Calculated properties

At the DFT-LDA level, Mg2HgS3 (#9) shows a m_e* of 0.21 m₀.

At the DFT (PBEsol) level, MgCd5S4Te2 (#8) shows a m_e* of 0.11 m₀.

According to DFT-LDA, BaMoO4 (#63) has a m_e* of 1.22 m₀.

At the DFT (PBEsol) level, CaAu2GeS2Se2 (#5) shows a m_e* of 0.31 m₀.

According to DFT (PBEsol), MgY2HfO6 (R-3) has a m_e* of 0.61 m₀.

According to HSE06 hybrid DFT, SnPb2SiO8 (#71) has a m_e* of 0.19 m₀.

At the TASK level, ScInS2 (#166) shows a m_e* of 0.84 m₀.

At the HISS level, Li2RaSiSe4 (I-42m) shows a m_e* of 0.39 m₀.

According to DFT (PBEsol), Sc2In2GaN5 (#166) has a m_e* of 0.45 m₀.

At the r2SCAN+SOC level, Zn2SnSiAs4 (#121) (remark: doubtful) shows a m_e* of 0.15 m₀.

According to r2SCAN meta-GGA, RbCdBiBr3Cl3 (#1) (remark: doubtful) has a m_e* of 1.10 m₀.

According to r2SCAN meta-GGA, Hg2Zn4TeSSe4 (C2) has a m_e* of 0.08 m₀.